Computed values

non-crystalline GeS2, one CO molecule, most stable site in a single supercell, center 3.73 Å from the nearest unperturbed host atom, shortest guest–host distance d(O–S) = 3.42 Å; rev-vdW-DF2 on r2SCAN+rVV10 geometries (remark: not checked against measurements; a learned potential made the glass); insertion energy (from the gas phase, negative when bound) -0.30 eV
a Si dangling bond (backed by two Si and one Ge) near the interface of HfO2/SiO2 on Si0.5Ge0.5(001) strained to Si, 0.5 Å into the Si0.5Ge0.5 from interface 1, the upper (001) face of Si0.5Ge0.5 against SiO2, total charge 0, reaction: Si-H → bare Si + H in a nearby bond; RPBE (remark: one path at one site in one model; the products have a lower arrangement; the same calculation in HSE06 missed its lab check); E_TS − E_FS 0.49 eV; ΔE_rxn 1.80 eV
α-cristobalite SiO2(101) with a single-silanol density of 4.9 nm⁻², reaction Ga-O-H* + SiCl4 → Ga-O-SiCl3* + HCl (next cycle's ligand exchange; following O-H* + GaMe3 → O-GaMe2* + CH4 and then O-GaMe2* + H2O → O-GaMe(OH)* + CH4 and then O-GaMe(OH)* + H2O → O-Ga(OH)2* + CH4; the grafted Ga is bonded to one O and one OH of the surface), periodic cell with a 1.63 nm² cross section; HSE06-D3(BJ)//r2SCAN+rVV10 (remark: the starting surface has a lower form); computed HOMO–LUMO gap of the thin slab before reaction (including surface states) 7.14 eV; position of the slab's highest filled level on the vacuum scale prior to the reaction step -8.66 eV; lowest unoccupied orbital energy of the unreacted slab on the vacuum scale -1.53 eV; computed energy gap of the reacted thin slab including surface states once any gaseous product has left 7.37 eV; post-reaction HOMO level of the slab relative to E_vac (any gaseous by-product removed) -9.01 eV; E_LUMO of the reacted slab vs. vacuum (any gas-phase product removed) -1.63 eV
zincblende BN, Fe_B defect, μ_tot(q = +1) = 0 μB, μ_tot(q = 0) = 1 μB, q = 0 in a metastable atomic configuration; DD-r2SCAN + one-dimensional multiphonon theory with HSE06 coupling (remark: a lower electronic state was found; other routes probably dominate; such values missed their lab check badly, and real capture can be far faster); hole trapping cross-section at 300 K, direct multiphonon mechanism, trap charge 0 before capture 7.4e-21 cm²
amorphous In-Ga-Zn-O (In:Ga:Zn = 1:3:6), Zn atom (neighbours O at 1.98, 2.02 and 2.03 Å; H at 1.69 Å; nearest metal Zn at 2.86 Å; 1.69 Å from the defect) at an O vacancy holding one H (charge -1; as H on metal; the missing O was bonded to 1 Ga and 3 Zn; nearest metals Zn at 1.5 Å, Ga at 1.7 Å, Zn at 2.0 Å, Zn at 2.3 Å and Ga at 3.5 Å); r²SCAN (remark: not checked against measurements; a learned potential made the glass; metals trap two of the electrons, and in HSE06 such forms are almost never as stable as charge +1; without the cell's charged background, about 0.2 eV higher per unit of positive charge; with the core hole its sign may differ); initial-state chemical shift of the Zn 1s binding energy from its mean in the defect-free film 0.67 eV; ΔE_B(Zn 1s, initial state) with respect to the same site in the defect-free cell 0.28 eV
Ni2Al3 in P-3m1, Ag on Ni's site, rich limits set by the pure elements or spontaneous vacancies, ignoring other compounds; r²SCAN (remark: not checked against measurements); solution energy of Ag under Ni-rich conditions, relative to bulk Ag 1.78 eV; solution energy of Ag under Al-rich conditions, relative to bulk Ag 0.18 eV
reaction H2O + Al(OH)2(NHAlF(OH)(H2O))(H2O) → Al(OH)2(NH2)(H2O) + AlF(OH)2(H2O) in water, 1 mol dm⁻³ in pure water, undissociated forms, no explicit solvent; ωB97M-V/C-PCM//B3LYP-D4 (remark: checked against only a few measurements); ΔG of reaction (25 °C) -25.4 kJ/mol
S diffusion in the Σ9 symmetric tilt grain boundary of fcc Cu with (114) boundary plane and [1-10] tilt axis; GGA-PBEsol (remark: the same calculation in r2SCAN missed its lab check); migration barrier of the S_Cu–V_Cu complex in the [1-10] direction 0.65 eV; migration barrier of the S_Cu–V_Cu complex in the [22-1] direction 0.88 eV; energy barrier for S interstitial or interstitialcy migration along [1-10] 0.37 eV; energy barrier for S interstitial or interstitialcy migration along [22-1] 1.23 eV
interstitial H near the interface of HfO2/SiO2 on Si(001), 0.5 Å into the amorphous SiO2 from interface 4, the lower (001) face of Si against SiO2, bonded to 1 O at charge +1, bonded to 1 Si at charge -1; r²SCAN (remark: one site in one model; a metastable level in HSE06; its rebonding leaves an atom further out short of a bond; its depth differs with its charge; the same calculation in HSE06 missed its lab check); E_t − E_v (+1/0), Si 0.72 eV
InP(110) + 5.4 Br/nm² (adsorbed on the bare surface), reaction 1/2 Br2(g) → Br(surface), lateral cell area of 1.47 nm²; r2SCAN+rVV10 (remark: this method missed its lab check on metals; a rebuilt layer, which a real surface needn't reach); coverage-averaged reaction energy, 0 → this coverage -1.76 eV; mean reaction energy between 4.1 nm⁻² and this coverage -1.60 eV
a 6-atom Nb cluster on a free monolayer of MoS2, with one top S in 16 missing, lowest form found, unreacted with the surface; HSE06+D3(BJ)//r2SCAN+rVV10 (remark: the same calculation in r2SCAN+rVV10 missed its lab check; each separated part has a vacancy of its own; rests on an intact structure that is metastable against reacting with the surface); energy released per atom when isolated adatoms aggregate into the cluster (positive if exothermic) -0.88 eV; energy required to break up into separate 4- and 2-atom clusters on the surface -0.39 eV
H* on Al/Ni-terminated NiAl(110) with 4.9 Al(CH3)* per nm², simulation cell of 1.64 nm² in the surface plane; rev-vdW-DF2 (remark: this method missed its lab check on clean surfaces; the clean surface's cell may differ in width); ΔΔE_ads vs. clean surface (positive = weaker binding) 0.09 eV
gas-phase addition of N2H4 to Mo((CH3)3CN)2(N(CH3)2)2 giving Mo((CH3)3CNH)((CH3)3CN)(N(CH3)2)2(NH2NH); ωB97X-D3(BJ); H–N distance in the product (broken bond) 4.06 Å; product Mayer bond order for the broken hydrogen–nitrogen bond 0.00; d(Mo–N) of the new bond in the product 2.03 Å; Mo-N Mayer BO (bond formed, product) 1.04; d(H–N) of the new bond in the product 1.01 Å; H-N Mayer BO (bond formed, product) 0.93
ZnCl2 adsorbed on W(110); detailed balance with unit sticking on r2SCAN+rVV10//rev-vdW-DF2 (remark: the same calculation in rev-vdW-DF2 missed its lab check on binding energies; some starts fell apart, so it may be short-lived); log10 k_des (s⁻¹) at 200 °C -10.7; log10 k_des (s⁻¹) at 300 °C -6.2; log10 k_des (s⁻¹) at 400 °C -3.1
t-phase ZrO2 (space group P42/nmc) with 12.5 cation% Sc and 6.25 cation% Mo, fully relaxed, single Zr26Sc4Mo2O64 SQS; r2SCAN+rVV10; mean net Bader charge of Sc 2.14 e; mean net Bader charge of Zr 2.70 e; mean net Bader charge of Mo 2.83 e; mean net Bader charge of O -1.32 e
boundary diffusion of N along the Σ13 (431)[-111] symmetric tilt GB in body-centered cubic Mo; r²SCAN (remark: this method missed its lab check); nitrogen interstitial migration energy in the [-111] direction 0.90 eV; nitrogen interstitial migration energy in the [2-57] direction 1.25 eV